First-principles data

Ta₈N₁₃ in Pm, treated as non-magnetic by r²SCAN → mass density 9.95 g/cc, cohesive energy 7.24 eV/atom, total DOS at the Fermi energy 0.07 per eV per atom
Cu₂Mg(PO₄)₂ in P1 by r2SCAN+U+rVV10 → mass density 4.06 g/cc, E_compound − E_competing phases 0 meV atom⁻¹
Sr₃Al₂As₄ in C2/c by r2SCAN+rVV10 → mass density 4.27 g/cc, E_compound − E_competing phases -42 meV atom⁻¹, cohesive energy 4.01 eV/atom; vs experiment: density = 4.259 g/cm³ (monoclinic, 200 K, from X-ray cell)
MgIrIn in Pmmm by r²SCAN → mass density 8.97 g/cc, E_compound − E_competing phases 23 meV atom⁻¹, cohesive energy 4.13 eV/atom, total DOS at the Fermi energy 0.30 per eV per atom
TiNb2O7 in P1 by r²SCAN → mass density 4.30 g/cc, E_compound − E_competing phases 5 meV atom⁻¹, cohesive energy 6.76 eV/atom; vs experiment: TiNb2O7 (monoclinic, C2/m): density = 4.34 g/cm³
Mo3Al4Ge2 in C2 by r²SCAN → mass density 6.65 g/cc, E_compound − E_competing phases 45 meV atom⁻¹, cohesive energy 4.59 eV/atom, total DOS at the Fermi energy 0.33 per eV per atom
La₅Os₂O₁₂ in C2/m by r²SCAN → mass density 7.30 g/cc, E_compound − E_competing phases 44 meV atom⁻¹, cohesive energy 6.56 eV/atom
Sb2F7 in P21/m by r²SCAN → mass density 4.47 g/cc, E_compound − E_competing phases -9 meV atom⁻¹, cohesive energy 3.74 eV/atom
Ba2ZnTeO6 in R-3m by r²SCAN → mass density 6.64 g/cc, E_compound − E_competing phases -41 meV atom⁻¹, cohesive energy 4.69 eV/atom
P2O5 in Fdd2, no spin by r²SCAN → mass density 2.66 g/cc, cohesive energy 5.11 eV/atom; vs experiment: P4O10 (orthorhombic, Fdd2): density = 2.7 g/cm³; P4O10 (phase not stated): cohesive energy = 6734.3 kJ/mol (enthalpy of atomisation at 298.15 K)
Tl₂ZnCl₈ in C2/m by r2SCAN+rVV10 → mass density 4.42 g/cc, E_compound − E_competing phases 20 meV atom⁻¹, cohesive energy 2.59 eV/atom
Mg₃Al₁₄O₂₄ in Cm by r²SCAN → mass density 3.61 g/cc, E_compound − E_competing phases 21 meV atom⁻¹, cohesive energy 6.27 eV/atom